BiCd₂SbI₄ (space group P2/m) | r2SCAN+rVV10 | atomic volume 36.4 Å3/atom